Computed values

We ran r2SCAN+rVV10 on rutile TiO2 with 2 Nd_Ti and 1 V_O per 16-f.u. cell (lowest in energy of the arrangements tried, cell shape and volume relaxed, space group P1) (remark: not checked against measurements; the rutile cell is partly reconstructed; the rutile cell can't hold a distortion that may lower it) and found that its average Ti–ligand bond length is 1.923 angstrom, its length of the shortest bond to any titanium atom is 1.775 angstrom, its effective coordination number (ECN) of titanium is 5.2, its largest deviation of Ti from its ideal lattice site is 0.55 angstrom, its average Nd–ligand bond length is 2.352 angstrom and its length of the shortest bond to any neodymium atom is 2.236 angstrom.

We ran r2SCAN+rVV10 on an anatase cell of 8 TiO2 units in which lanthanum replaces 4 of the titanium atoms and 2 oxygen atoms are missing (lowest-energy configuration found, relaxed to zero stress, space group P21/c) (remark: not checked against measurements; the anatase cell is probably only metastable; the anatase cell is partly reconstructed) and found that its average Ti–ligand bond length is 1.817 angstrom, its length of the shortest bond to any titanium atom is 1.804 angstrom, its effective coordination number (ECN) of titanium is 4, its largest deviation of Ti from its ideal lattice site is 1.20 angstrom, its average La–ligand bond length is 2.419 angstrom and its length of the shortest bond to any lanthanum atom is 2.394 angstrom.

When TiO2 (anatase, 16 f.u.) with 1 of the Ti sites occupied by Be and 1 of the O sites vacant (lowest in energy of the arrangements tried, cell shape and volume relaxed, space group P1) is calculated with r2SCAN+rVV10 (remark: not checked against measurements), the average Ti–ligand bond length is 1.932 angstrom, the length of the shortest bond to any titanium atom is 1.778 angstrom, the effective coordination number (ECN) of titanium is 5.7, the largest deviation of Ti from its ideal lattice site is 0.29 angstrom, the average Be–ligand bond length is 1.563 angstrom and the length of the shortest bond to any beryllium atom is 1.548 angstrom.

We ran r2SCAN+rVV10 on rutile TiO2 with 1 Zr for Ti in 8 formula units ((110) film clamped to the lattice of RuO2, space group P1) (remark: not checked against measurements; functionals give different space groups; for one orientation of the dopants) and found that its average Ti–ligand bond length is 1.960 angstrom, its length of the shortest bond to any titanium atom is 1.870 angstrom, its effective coordination number (ECN) of titanium is 5.9, its largest deviation of Ti from its ideal lattice site is 0.13 angstrom, its average Zr–ligand bond length is 2.064 angstrom and its length of the shortest bond to any zirconium atom is 2.009 angstrom.

When TiO2 (anatase, 8 f.u.) with 1 of the Ti sites occupied by Ca and 1 of the O sites vacant (lowest-energy configuration in the search, zero-stress geometry, symmetry Cm) is calculated with r2SCAN+rVV10 (remark: not checked against measurements; the anatase cell is probably only metastable), the average Ti–ligand bond length is 1.919 angstrom, the length of the shortest bond to any titanium atom is 1.785 angstrom, the effective coordination number (ECN) of titanium is 5.4, the largest deviation of Ti from its ideal lattice site is 0.29 angstrom, the average Ca–ligand bond length is 2.270 angstrom and the length of the shortest bond to any calcium atom is 2.168 angstrom.

We ran r2SCAN+rVV10 on the 8-formula-unit anatase TiO2 cell containing 2 substitutional Y_Ti and 2 interstitial H_i (lowest in energy of the arrangements tried, cell shape and volume relaxed, space group P1) (remark: not checked against measurements; the anatase cell is partly reconstructed) and found that its average Ti–ligand bond length is 1.911 angstrom, its length of the shortest bond to any titanium atom is 1.834 angstrom, its effective coordination number (ECN) of titanium is 5.1, its largest deviation of Ti from its ideal lattice site is 0.75 angstrom, its average Y–ligand bond length is 2.312 angstrom and its length of the shortest bond to any yttrium atom is 2.204 angstrom.

We ran r2SCAN+rVV10 on the rutile modification of TiO2 (P21/c phase, (101) film, biaxial strain of -3%) (remark: not checked against measurements) and found that its average Ti–ligand bond length is 1.934 angstrom, its length of the shortest bond to any titanium atom is 1.922 angstrom, its effective coordination number (ECN) of titanium is 6, its largest deviation of Ti from its ideal lattice site is 0.00 angstrom and its largest deviation of O from its ideal lattice site is 0.05 angstrom.

We ran r2SCAN+rVV10 on the rutile modification of TiO2 (I-4 phase, (001) film under 50% of the coherent epitaxial strain for MoO2) (remark: not checked against measurements) and found that its average Ti–ligand bond length is 1.954 angstrom, its length of the shortest bond to any titanium atom is 1.871 angstrom, its effective coordination number (ECN) of titanium is 5.6, its largest deviation of Ti from its ideal lattice site is 0.15 angstrom and its largest deviation of O from its ideal lattice site is 0.02 angstrom.

We ran r2SCAN+rVV10 on brookite-type TiO2 in which hafnium replaces 3 of the titanium atoms in 8 formula units (SQS, no configurational averaging, zero stress, space group: P1) (remark: not checked against measurements; the brookite cell's phonons weren't tested) and found that its average Ti–ligand bond length is 1.953 angstrom, its effective coordination number (ECN) of titanium is 5.7, its average Hf–ligand bond length is 2.064 angstrom and its effective coordination number (ECN) of hafnium is 5.9.

We ran r2SCAN+rVV10 on a (110)-oriented TiO2/GeO2 superlattice in the rutile structure (1 and 3 cation planes in turn, stress-free, space group Pmmm) (remark: not checked against measurements) and found that its average Ti–ligand bond length is 1.925 angstrom, its length of the shortest bond to any titanium atom is 1.900 angstrom, its effective coordination number (ECN) of titanium is 6, its largest deviation of Ti from its ideal lattice site is 0.00 angstrom, its average Ge–ligand bond length is 1.897 angstrom and its length of the shortest bond to any germanium atom is 1.882 angstrom.

When the rutile modification of TiO2 (C2/c phase, (111) film under 25% of the coherent epitaxial strain for WO2) is calculated with r2SCAN+rVV10 (remark: not checked against measurements), the average Ti–ligand bond length is 1.954 angstrom, the length of the shortest bond to any titanium atom is 1.879 angstrom, the effective coordination number (ECN) of titanium is 5.8, the largest deviation of Ti from its ideal lattice site is 0.12 angstrom and the largest deviation of O from its ideal lattice site is 0.01 angstrom.

When anatase-type TiO2 (I41/amd phase, (001) film under 50% of the coherent epitaxial strain for CaRuO3) is calculated with r2SCAN+rVV10 (remark: not checked against measurements), the average Ti–ligand bond length is 1.949 angstrom, the length of the shortest bond to any titanium atom is 1.937 angstrom, the effective coordination number (ECN) of titanium is 6, the largest deviation of Ti from its ideal lattice site is 0.00 angstrom and the largest deviation of O from its ideal lattice site is 0.01 angstrom.

When the 16-formula-unit anatase TiO2 cell containing 1 substitutional La_Ti and 1 interstitial H_i (cell relaxed to zero stress, most favorable configuration found, in space group Pm) is calculated with r2SCAN+rVV10 (remark: not checked against measurements), the average Ti–ligand bond length is 1.939 angstrom, the effective coordination number (ECN) of titanium is 5.7, the average La–ligand bond length is 2.337 angstrom, the effective coordination number (ECN) of lanthanum is 5.9, the average H–ligand bond length is 0.971 angstrom and the effective coordination number (ECN) of hydrogen is 1.

We ran r2SCAN+rVV10 on a (110) superlattice of rutile TiO2 and ZrO2 (2 and 2 cation planes in turn, stress-free, space group P-1) (remark: not checked against measurements) and found that its average Ti–ligand bond length is 1.939 angstrom, its length of the shortest bond to any titanium atom is 1.798 angstrom, its effective coordination number (ECN) of titanium is 4.9, its largest deviation of Ti from its ideal lattice site is 0.27 angstrom, its average Zr–ligand bond length is 2.076 angstrom and its length of the shortest bond to any zirconium atom is 2.055 angstrom.

We ran r2SCAN+rVV10 on rutile TiO2 with 1 In for Ti and 1 P for Ti in 8 formula units (lowest arrangement found, stress-free, space group Cm) (remark: not checked against measurements) and found that its average Ti–ligand bond length is 1.939 angstrom, its length of the shortest bond to any titanium atom is 1.813 angstrom, its effective coordination number (ECN) of titanium is 5.5, its largest deviation of Ti from its ideal lattice site is 0.18 angstrom, its average P–ligand bond length is 1.659 angstrom and its length of the shortest bond to any phosphorus atom is 1.575 angstrom.

We ran r2SCAN+rVV10 on TiO2 (anatase, 16 f.u.) with 1 of the Ti sites occupied by Pb and 1 of the O sites vacant (cell relaxed to zero stress, most favorable configuration found, in space group Pm) (remark: not checked against measurements) and found that its average Ti–ligand bond length is 1.936 angstrom, its length of the shortest bond to any titanium atom is 1.754 angstrom, its effective coordination number (ECN) of titanium is 5.7, its largest deviation of Ti from its ideal lattice site is 0.41 angstrom, its average Pb–ligand bond length is 2.298 angstrom and its length of the shortest bond to any lead atom is 2.228 angstrom.